LAK on r2SCAN geometries run on non-crystalline InGaZnO4 formed by cooling at 3 kelvin per picosecond, O atom (bonded to 2 In and 2 Ga; 2.99 Å from the defect) at interstitial H (charge -1; as H on metal; nearest metals In at 1.8 Å, Zn at 2.5 Å, Ga at 2.9 Å, In at 3.1 Å and Ga at 3.1 Å) (remark: such values missed their lab check; a learned potential made the glass; usually not the lowest form at this charge; includes a lasting rearrangement of the glass) finished: quadrupole coupling C_Q of ¹⁷O = 3.25 MHz
rev-vdW-DF2 with HSE06 band edges run on tetragonal ordered AlSb0.5As0.5 (space group P-4m2), H(i), ordered structure, atoms exchanged with the bulk elements (remark: a lower state may be missing; not checked against measurements) finished: formation energy with Fermi level in mid gap = 0.99 eV, most stable charge with Fermi level in mid gap = -1 e
transition-state theory on rev-vdW-DF2//r2SCAN+rVV10 run on α-cristobalite SiO2(101) with a single-silanol density of 4.9 nm⁻², reaction B-O-H* + ZrCl4 → B-O-ZrCl3* + HCl (next cycle's ligand exchange; following O-H* + BCl3 → O-BCl2* + HCl and then O-BCl2* + H2O → O-BCl(OH)* + HCl and then O-BCl(OH)* + H2O → O-B(OH)2* + HCl; the grafted B is bonded to one O of the surface), slab area 1.63 nm² per cell (remark: r2SCAN+rVV10 missed its lab check on barriers; the products lie above the transition state) finished: log10 of the rate constant of crossing the barrier in s⁻¹ (from the adsorbed state, 400 °C) = 8.8
r2SCAN with HSE06 band edges run on rutile germanium oxide, Fe(Ge) (remark: less sure for a partly filled d or f shell; the host's gap may be too narrow; this method missed its lab check) finished: transition level above valence band (+1/0) = 0.78 eV, transition level below conduction band (+1/0) = 2.97 eV, transition level above valence band (0/-1) = 2.17 eV, transition level below conduction band (0/-1) = 1.59 eV
r2SCAN+rVV10//rev-vdW-DF2 run on the reaction ZrBr2* + H* → ZrBr* + HBr* on Si-terminated ZrSi2(021) (axes c < a < b) (remark: this method puts whole depositions too far uphill) finished: reaction energy (each species adsorbed separately) = 2.25 eV
r2SCAN+rVV10 run on β-Si3N4(0001) with 6.0 × 10¹⁴ F/cm² and 6.0 × 10¹⁴ NH/cm², etch step (*N)2SiF2 + HCl(g) → (*N)SiClF2 + *NH (HCl breaking the Si-N back bond; once the site has reacted with 1 HF; the site also has a dative bond to *NH2), supercell cross-section 1.50 nm² (remark: charges from the smooth valence density) finished: total Bader charge of the atoms that came from the gas (at the transition state) = -0.12 e
r2SCAN+rVV10 run on NO on Se's site in free-standing monolayer 1T-PtSe2 finished: most stable charge with Fermi level in mid gap = 0.00 e
r2SCAN run on amorphous GaZnO_x (Ga/Zn = 5/1), O atom (bonded to 3 Ga; 3.44 Å from the defect) at interstitial H (charge +1; as a hydroxyl; nearest metals Ga at 2.4 Å, Ga at 2.5 Å, Ga at 2.9 Å, Ga at 3.1 Å and Zn at 3.3 Å) (remark: such values missed their lab check; a learned potential made the glass) finished: quadrupole coupling C_Q of ¹⁷O = 6.12 MHz, field-gradient asymmetry η = 0.41